We ran r²SCAN on the (001) facet of tetragonal ZnHgGeS4 (I-4, no. 82) and found that its γ_surf is 0.5 J m⁻². We ran r²SCAN on the (0001) facet of rhombohedral Mn3LiGe2Te6 (R-3m, no. 166) and found that its γ_surf is 0.3 J m⁻².